polar orthorhombic (Pca21) ZrO2 with Ti on 12.5% of the cation sites ((001) film at +2% biaxial strain, one quasi-random Zr28Ti4O64 cell, uniform polarization reversal with the polar and spacer layers swapping roles) was studied in r²SCAN+rVV10 (remark: not checked against measurements; the path passes a structure below both polar states), where its barrier height for polarization switching equals 0.8 meV per formula unit.
the reaction Ru(CH2CHCHCH2)(PhEt)* → Ru(CH2CHCHCH)(PhEt)* + H* on Ru(0001) precovered with 7.5 CO per nm² (1.59 nm² cell, PhEt: ethylbenzene) was studied in harmonic transition-state theory on RPBE//rev-vdW-DF2 (remark: an adsorbate's ring lies on the surface, and has nearly left its metal; an adsorbed state may be short-lived; may be too fast, as any rise to the separated fragments isn't counted; the reactant is unbound in this method, so this means little), where its base-10 logarithm of the forward reaction rate constant in s⁻¹ at 200 °C equals 11.7, its base-10 logarithm of the forward reaction rate constant in s⁻¹ at 300 °C equals 12.1 and its base-10 logarithm of the forward reaction rate constant in s⁻¹ at 400 °C equals 12.4.
Within HSE06 ΔSCF on r²SCAN geometries, a Zn atom (with a share of the trapped electrons; neighbours O at 1.98, 2.12 and 2.34 Å; nearest metal Zn at 2.40 Å; 3.78 Å from the defect) at interstitial H (charge -1; as a hydroxyl; nearest metals Ga at 2.4 Å, Ga at 2.5 Å, Zn at 2.8 Å, Ga at 2.8 Å and Zn at 3.3 Å) in a-Ga-Zn-O (cation ratio Ga:Zn = 1:2) (remark: not checked against measurements; a learned potential made the glass; it may ionize in a larger cell; metals trap two of the electrons, and in HSE06 such forms are almost never as stable as charge +1; includes a lasting rearrangement of the glass; without the cell's charged background, about 0.2 eV higher per unit of positive charge) is found to have a ΔE_B(Zn 2p) with respect to the pristine-film Zn average of -0.46 eV.
Within PBEsol, a (001) superlattice of perovskite BaTiO3 and BaZrO3 (2 and 2 cation planes in turn, stress-free, space group Pnc2, pseudocubic axes a ≤ b) (remark: not checked against measurements; the cell is polar, so this may be a frozen ferroelectric's response) is found to have a point-charge polarization with formal ionic charges of 17.9 μC cm⁻².